When Se(S)^0 (next to 3 Ti) in TiMoS2Se2 in P3m1 (cell size N_atoms = 24) is calculated with PBE+D3(BJ), the mean outward NN displacement Δr around the defect is 0.042 Å and the max. displacement of host atoms is 0.049 Å.
We ran r2SCAN on P(Fe)^0 in marcasite-type FeP2 in Pnnm (cell size N_atoms = 24) and found that its mean outward NN displacement Δr around the defect is 0.101 Å and its max. displacement of host atoms is 0.134 Å.
When a neutral Cu-on-Ag antisite in AgCuAs2S2 in Pmn21 (24-atom cell) is calculated with PBE, the mean outward NN displacement Δr around the defect is -0.182 Å and the max. displacement of host atoms is 0.269 Å.
When Hg(I)^0 in Hg2AsI in R3m (cell size N_atoms = 28) is calculated with PBE, the mean outward NN displacement Δr around the defect is 0.237 Å and the max. displacement of host atoms is 0.262 Å.
We ran PBE on In(Al)^0 in In2GaAlO6 in R3 (cell size N_atoms = 40) and found that its mean outward NN displacement Δr around the defect is 0.180 Å and its max. displacement of host atoms is 0.222 Å.
We ran PBE on V(S)^0 (next to 3 Cr and 1 Cu) in CuAlCr4S8 in F-43m (cell size N_atoms = 28) and found that its mean outward NN displacement Δr around the defect is 0.207 Å and its max. displacement of host atoms is 0.528 Å.
When a neutral Te-on-Ga antisite in rock-salt GaTe in Fm-3m (32-atom cell) is calculated with PBEsol, the mean outward NN displacement Δr around the defect is 0.131 Å and the max. displacement of host atoms is 0.131 Å.
When As(Al)^0 in zinc-blende AlAs (cell size N_atoms = 54) is calculated with PBE, the mean outward NN displacement Δr around the defect is 0.131 Å and the max. displacement of host atoms is 0.131 Å.
We ran PBEsol on V(S)^0 (site 1 of 5) in ordered Cd0.4Zn0.6S in Cm (cell size N_atoms = 30) and found that its mean outward NN displacement Δr around the defect is -0.331 Å and its max. displacement of host atoms is 0.520 Å.
We ran PBE on V(C)^0 (next to 1 Nb and 5 Ta) in Ta2NbC3 in I4/mmm (cell size N_atoms = 30) and found that its mean outward NN displacement Δr around the defect is 0.075 Å and its max. displacement of host atoms is 0.090 Å.
When V(Si)^0 (6-fold site) in Pt2Si3 in P6_3/mmc (cell size N_atoms = 30) is calculated with PBEsol, the mean outward NN displacement Δr around the defect is 0.060 Å and the max. displacement of host atoms is 0.063 Å.
We ran r2SCAN on a neutral Ga-on-Al antisite in Al2InGa3N3P3 in P31m (36-atom cell) and found that its mean outward NN displacement Δr around the defect is 0.059 Å and its max. displacement of host atoms is 0.062 Å.
We ran PBEsol on a neutral Al vacancy (site 3 of 5) in InAl5N6 in Cm (24-atom cell) and found that its mean outward NN displacement Δr around the defect is 0.184 Å and its max. displacement of host atoms is 0.208 Å.
We ran PBE on V(Li)^0 in Li2LaAl in Fm-3m (cell size N_atoms = 32) and found that its mean outward NN displacement Δr around the defect is -0.056 Å and its max. displacement of host atoms is 0.220 Å.
We ran PBEsol on Cd(Zn)^0 in Cd2HgZnS4 in P3m1 (cell size N_atoms = 32) and found that its mean outward NN displacement Δr around the defect is 0.137 Å and its max. displacement of host atoms is 0.153 Å.
We ran r2SCAN on Zn(Te)^0 in ordered ZnS0.5Te0.5 in R3m (cell size N_atoms = 28) and found that its mean outward NN displacement Δr around the defect is -0.183 Å and its max. displacement of host atoms is 0.391 Å.